First-principles data

[r2SCAN+U+rVV10] Cl5 Co1 Fr2 (space group I4mm, No. 107): depth of the other spin channel's band edge below the valence band maximum = 0.12 eV, energy of the other spin channel's band edge above the conduction band minimum = 1.86 eV
[r2SCAN + SOC] B2 Co5 P1 (space group I4/mcm, No. 140): MAE density = -0.71 MJ/m³, magneto-crystalline anisotropy energy E_MCA = -0.064 meV per magnetic atom
[r2SCAN + SOC] Mn1 Ni2 Sc3 (space group P4/mmm, No. 123): μ_orb of Mn (spins ∥ a) = 0.007 Bohr magnetons, μ_orb of Ni (spins ∥ a) = 0.018 Bohr magnetons, Mn orbital moment for magnetization along the c axis = 0.012 Bohr magnetons
[r2SCAN+rVV10] Al1 Bi1 S1 (space group C2/m, No. 12): daylight transmission at 10 nm thickness = 70 %